- BaInPbH (P3m1): r²SCAN+rVV10 mean Bader effective charge Q_B of Ba 1.31 e, mean Bader effective charge Q_B of In 0.12 e, mean Bader effective charge Q_B of Pb -0.87 e, mean Bader effective charge Q_B of H -0.56 e
- Hf5Mn4Cu (P4/mmm): r²SCAN mean Bader effective charge Q_B of Hf 1.06 e, mean Bader effective charge Q_B of Mn -1.03 e, mean Bader effective charge Q_B of Cu -1.16 e
- Hf3Ni4Si2 (P-62m): r²SCAN mean Bader effective charge Q_B of Hf 1.61 e, mean Bader effective charge Q_B of Ni -0.63 e, mean Bader effective charge Q_B of Si -1.17 e
- Zr2Ni3PtSi4 (P-4m2): r²SCAN mean Bader effective charge Q_B of Zr 1.70 e, mean Bader effective charge Q_B of Ni -1.04 e, mean Bader effective charge Q_B of Pt -1.98 e, mean Bader effective charge Q_B of Si 0.42 e
- Sr4Ag2O (I4/mmm): r²SCAN mean Bader effective charge Q_B of Sr 1.30 e, mean Bader effective charge Q_B of Ag -1.82 e, mean Bader effective charge Q_B of O -1.57 e
- Ca4InSnN2 (Amm2): r²SCAN mean Bader effective charge Q_B of Ca 1.38 e, mean Bader effective charge Q_B of In -0.59 e, mean Bader effective charge Q_B of Sn -0.92 e, mean Bader effective charge Q_B of N -2.00 e
- BaCa2Cu (Cmcm): r²SCAN mean Bader effective charge Q_B of Ba 0.79 e, mean Bader effective charge Q_B of Ca 0.81 e, mean Bader effective charge Q_B of Cu -2.34 e
- LaMg4Al2 (Cmmm): r²SCAN mean Bader effective charge Q_B of La 1.34 e, mean Bader effective charge Q_B of Mg 0.83 e, mean Bader effective charge Q_B of Al -2.34 e
- AgCuFeO4 (C2/m): r²SCAN+U mean Bader effective charge Q_B of Ag 0.84 e, mean Bader effective charge Q_B of Cu 1.24 e, mean Bader effective charge Q_B of Fe 1.93 e, mean Bader effective charge Q_B of O -1.00 e
- PZT 60/40 (Cmm2): r²SCAN mean Bader effective charge Q_B of Pb 1.40 e, mean Bader effective charge Q_B of Zr 2.64 e, mean Bader effective charge Q_B of Ti 2.30 e, mean Bader effective charge Q_B of O -1.30 e
- Ca2SnO4 (P42/ncm): r²SCAN mean Bader effective charge Q_B of Ca 1.59 e, mean Bader effective charge Q_B of Sn 2.56 e, mean Bader effective charge Q_B of O -1.43 e
- SrCu2Ga3 (P6/mmm): r²SCAN mean Bader effective charge Q_B of Sr 1.32 e, mean Bader effective charge Q_B of Cu -0.31 e, mean Bader effective charge Q_B of Ga -0.24 e
- Sc4GaSiC2 (P-6m2): r²SCAN mean Bader effective charge Q_B of Sc 1.66 e, mean Bader effective charge Q_B of Ga -1.10 e, mean Bader effective charge Q_B of Si -1.16 e, mean Bader effective charge Q_B of C -2.19 e
- CaAu2Al4 (Pnma): r²SCAN mean Bader effective charge Q_B of Ca 1.32 e, mean Bader effective charge Q_B of Au -3.38 e, mean Bader effective charge Q_B of Al 1.36 e
- silver pyrosulfate (P-1): r²SCAN mean Bader effective charge Q_B of Ag 0.81 e, mean Bader effective charge Q_B of S 3.97 e, mean Bader effective charge Q_B of O -1.36 e
- RbBaRhH6 (F-43m): r²SCAN mean Bader effective charge Q_B of Rb 0.78 e, mean Bader effective charge Q_B of Ba 1.54 e, mean Bader effective charge Q_B of Rh 0.14 e, mean Bader effective charge Q_B of H -0.41 e
- Sc3Mg (P4/mmm): r²SCAN mean Bader effective charge Q_B of Mg -0.73 e
- Au2RhIn (I-4m2): r²SCAN mean Bader effective charge Q_B of Au -0.35 e, mean Bader effective charge Q_B of Rh -0.22 e, mean Bader effective charge Q_B of In 0.92 e
- Y4CuAg2Zn (R-3m): r²SCAN mean Bader effective charge Q_B of Y 1.55 e, mean Bader effective charge Q_B of Cu -1.52 e, mean Bader effective charge Q_B of Ag -1.67 e, mean Bader effective charge Q_B of Zn -1.33 e
- TeOF2 (P21): r²SCAN mean Bader effective charge Q_B of Te 2.65 e, mean Bader effective charge Q_B of O -1.18 e, mean Bader effective charge Q_B of F -0.74 e
- V2Rh3Pt3 (Pm): r²SCAN mean Bader effective charge Q_B of V 1.37 e, mean Bader effective charge Q_B of Rh -0.25 e, mean Bader effective charge Q_B of Pt -0.66 e
- V6W5Mo (Immm): r²SCAN mean Bader effective charge Q_B of V 0.72 e, mean Bader effective charge Q_B of W -0.77 e, mean Bader effective charge Q_B of Mo -0.47 e
- NiMnTe2 (P21/c): r²SCAN+rVV10 mean Bader effective charge Q_B of Ni -0.12 e, mean Bader effective charge Q_B of Mn 0.86 e, mean Bader effective charge Q_B of Te -0.37 e
- CaTiMo(PO4)3 (R3c): r²SCAN+U mean Bader effective charge Q_B of Ca 1.69 e, mean Bader effective charge Q_B of Ti 2.49 e, mean Bader effective charge Q_B of Mo 2.15 e, mean Bader effective charge Q_B of P 3.90 e, mean Bader effective charge Q_B of O -1.50 e
- C11H20N2O2 (Pc): r²SCAN+rVV10 mean Bader effective charge Q_B of C 0.37 e, mean Bader effective charge Q_B of H 0.06 e, mean Bader effective charge Q_B of O -1.27 e, mean Bader effective charge Q_B of N -1.33 e
- Fe17Ni12 (I-43m): r²SCAN mean Bader effective charge Q_B of Fe 0.27 e, mean Bader effective charge Q_B of Ni -0.39 e
- Sc2TiCo5Si2 (P4/mbm): r²SCAN mean Bader effective charge Q_B of Sc 1.58 e, mean Bader effective charge Q_B of Ti 1.34 e, mean Bader effective charge Q_B of Co -0.88 e, mean Bader effective charge Q_B of Si -0.04 e
- BaZnOSe (P3m1): r²SCAN mean Bader effective charge Q_B of Ba 1.52 e, mean Bader effective charge Q_B of Zn 0.92 e, mean Bader effective charge Q_B of O -1.38 e, mean Bader effective charge Q_B of Se -1.06 e
- ZrPdAl (P63/mmc): r²SCAN mean Bader effective charge Q_B of Zr 1.22 e, mean Bader effective charge Q_B of Pd -2.05 e, mean Bader effective charge Q_B of Al 0.83 e
- Ba2ScWO6 (R-3m): r²SCAN+U mean Bader effective charge Q_B of Ba 1.58 e, mean Bader effective charge Q_B of Sc 2.09 e, mean Bader effective charge Q_B of W 2.85 e, mean Bader effective charge Q_B of O -1.35 e
- Ca3Pt4Al4 (I-43m): r²SCAN mean Bader effective charge Q_B of Ca 1.44 e, mean Bader effective charge Q_B of Pt -2.92 e, mean Bader effective charge Q_B of Al 1.84 e
- AuInS (P21/c): r²SCAN mean Bader effective charge Q_B of Au -0.27 e, mean Bader effective charge Q_B of In 1.03 e, mean Bader effective charge Q_B of S -0.76 e